Computed values

Calculations on Ag2SiS3 [Cmc21] with DFT (r2SCAN) yield a harmonic mean of the directional hole effective masses of 1.091 m_0.
Calculations on BiNa₂Te₄Y [P2/m, #10] with vdW-DF-C09 (remark: doubtful) yield a harmonic mean of the directional hole effective masses of 0.354 m_0.